DFT results

a-Ge–Sb–Te–Se (28 at.% Ge, 14 at.% Sb, 34 at.% Te and 24 at.% Se) by r2SCAN+rVV10 (remark: a learned potential made the glass) => specific heat capacity in the harmonic approximation at 100 K 0.193 kJ/(kg K), specific heat capacity in the harmonic approximation at 150 K 0.220 kJ/(kg K), specific heat capacity in the harmonic approximation at 200 K 0.232 kJ/(kg K), specific heat capacity in the harmonic approximation at 250 K 0.238 kJ/(kg K), specific heat capacity in the harmonic approximation at 300 K 0.242 kJ/(kg K), specific heat capacity in the harmonic approximation at 400 K 0.245 kJ/(kg K)
amorphous tin indium oxide (Sn0.56In0.44O1.78) by r2SCAN+rVV10 (remark: a learned potential made the glass) => specific heat capacity in the harmonic approximation at 100 K 0.157 kJ/(kg K), specific heat capacity in the harmonic approximation at 150 K 0.233 kJ/(kg K), specific heat capacity in the harmonic approximation at 200 K 0.291 kJ/(kg K), specific heat capacity in the harmonic approximation at 250 K 0.335 kJ/(kg K), specific heat capacity in the harmonic approximation at 300 K 0.366 kJ/(kg K), specific heat capacity in the harmonic approximation at 400 K 0.406 kJ/(kg K)
amorphous Ti48Ta25Nb7Te20 oxide by r2SCAN+rVV10 (remark: a learned potential made the glass) => specific heat capacity in the harmonic approximation at 100 K 0.177 kJ/(kg K), specific heat capacity in the harmonic approximation at 150 K 0.267 kJ/(kg K), specific heat capacity in the harmonic approximation at 200 K 0.338 kJ/(kg K), specific heat capacity in the harmonic approximation at 250 K 0.392 kJ/(kg K), specific heat capacity in the harmonic approximation at 300 K 0.432 kJ/(kg K), specific heat capacity in the harmonic approximation at 400 K 0.484 kJ/(kg K)
amorphous Al84La8Si8 oxide by r2SCAN+rVV10 (remark: a learned potential made the glass) => specific heat capacity in the harmonic approximation at 500 K 0.869 kJ/(kg K), specific heat capacity in the harmonic approximation at 600 K 0.915 kJ/(kg K)
amorphous Sn72In23Ga5 oxide by r2SCAN+rVV10 (remark: a learned potential made the glass) => specific heat capacity in the harmonic approximation at 500 K 0.440 kJ/(kg K), specific heat capacity in the harmonic approximation at 600 K 0.454 kJ/(kg K)
amorphous Co–Zr–Fe–B alloy (41 at.% Co, 20 at.% Zr, 15 at.% Fe and 24 at.% B) by r2SCAN (remark: a learned potential made the glass) => specific heat capacity in the harmonic approximation at 500 K 0.439 kJ/(kg K), specific heat capacity in the harmonic approximation at 600 K 0.447 kJ/(kg K)
a-Hf-Zr-O-N (cation ratio Hf:Zr = 79:21, N/(N+O) = 0.07) by r2SCAN+rVV10 (remark: a learned potential made the glass) => specific heat capacity in the harmonic approximation at 100 K 0.122 kJ/(kg K), specific heat capacity in the harmonic approximation at 150 K 0.182 kJ/(kg K), specific heat capacity in the harmonic approximation at 200 K 0.230 kJ/(kg K), specific heat capacity in the harmonic approximation at 250 K 0.265 kJ/(kg K), specific heat capacity in the harmonic approximation at 300 K 0.291 kJ/(kg K), specific heat capacity in the harmonic approximation at 400 K 0.324 kJ/(kg K)
amorphous C51H28Si21 at 2.037 g/cm³ by r2SCAN+rVV10 (remark: a learned potential made the glass; the alloy has partly unmixed) => specific heat capacity in the harmonic approximation at 500 K 1.29 kJ/(kg K), specific heat capacity in the harmonic approximation at 600 K 1.41 kJ/(kg K)
amorphous silicon-boron-nitrogen (23 at.% Si, 58 at.% B and 19 at.% N, density 2.611 g/cm³) by r2SCAN+rVV10 (remark: a learned potential made the glass) => specific heat capacity in the harmonic approximation at 100 K 0.202 kJ/(kg K), specific heat capacity in the harmonic approximation at 150 K 0.399 kJ/(kg K), specific heat capacity in the harmonic approximation at 200 K 0.589 kJ/(kg K), specific heat capacity in the harmonic approximation at 250 K 0.758 kJ/(kg K), specific heat capacity in the harmonic approximation at 300 K 0.900 kJ/(kg K), specific heat capacity in the harmonic approximation at 400 K 1.11 kJ/(kg K)
a-In0.55Zn0.35Al0.1Ox by r2SCAN+rVV10 (remark: a learned potential made the glass) => specific heat capacity in the harmonic approximation at 100 K 0.189 kJ/(kg K), specific heat capacity in the harmonic approximation at 150 K 0.272 kJ/(kg K), specific heat capacity in the harmonic approximation at 200 K 0.336 kJ/(kg K), specific heat capacity in the harmonic approximation at 250 K 0.382 kJ/(kg K), specific heat capacity in the harmonic approximation at 300 K 0.415 kJ/(kg K), specific heat capacity in the harmonic approximation at 400 K 0.456 kJ/(kg K)
amorphous Co89P11 by r2SCAN (remark: a learned potential made the glass; some cells are partly ordered) => specific heat capacity in the harmonic approximation at 100 K 0.238 kJ/(kg K), specific heat capacity in the harmonic approximation at 150 K 0.323 kJ/(kg K), specific heat capacity in the harmonic approximation at 200 K 0.368 kJ/(kg K), specific heat capacity in the harmonic approximation at 250 K 0.393 kJ/(kg K), specific heat capacity in the harmonic approximation at 300 K 0.408 kJ/(kg K), specific heat capacity in the harmonic approximation at 400 K 0.424 kJ/(kg K)
a-Si–Se (22 at.% Si and 78 at.% Se) by r2SCAN+rVV10 (remark: a learned potential made the glass) => specific heat capacity in the harmonic approximation at 100 K 0.226 kJ/(kg K), specific heat capacity in the harmonic approximation at 150 K 0.274 kJ/(kg K), specific heat capacity in the harmonic approximation at 200 K 0.304 kJ/(kg K), specific heat capacity in the harmonic approximation at 250 K 0.322 kJ/(kg K), specific heat capacity in the harmonic approximation at 300 K 0.334 kJ/(kg K), specific heat capacity in the harmonic approximation at 400 K 0.348 kJ/(kg K)